Ge dangling bond back-bonded to three Ge atoms near the GeO2/Ge(001) interface, 1.5 Å into the Ge from interface 2, total charge -1, reaction: Ge-H → H in one of that atom's back bonds | HISS (remark: one path at one site in one model; not checked against measurements) | energy of the transition state relative to the neutral passivated site alone and an electron at the conduction edge of Ge 1.44 eV | energy of the final state relative to the neutral passivated site alone and an electron at the conduction edge of Ge 1.15 eV